Cu-substituted CoSi2(111) (Si-terminated, one Si → Cu, site depth 1.5 Å), off-site relaxation of Cu / rev-vdW-DF2 / height of Cu above the clean surface's top atoms: 0.39 Å / displacement of Cu from the lattice site: 1.85 Å / distance from Cu to the nearest Si: 2.32 Å / distance from Cu to the nearest Co: 2.46 Å / Bader charge of Cu: -0.06 e / largest displacement of a host atom: 0.22 Å
substitutional Cu at the Mo site 1.1 Å below the Si-terminated (112) surface of tetragonal MoSi2 / rev-vdW-DF2 (remark: metastable, as a structure with a displaced host atom lies lower) / height of Cu above the clean surface's top atoms: -1.34 Å / displacement of Cu from the lattice site: 0.20 Å / distance from Cu to the nearest Si: 2.45 Å / Bader charge of Cu: -0.14 e / largest displacement of a host atom: 0.31 Å